According to PET-OMat-S (machine-learned potential), monoclinic NaLi₃ScNbN₄ [No. 6] (remark: doubtful: the cell and its end members may not have kept one structure) has an energy of mixing from Li4ScNbN4 and Na4ScNbN4 in the P2/m structure of 47.23 meV/atom.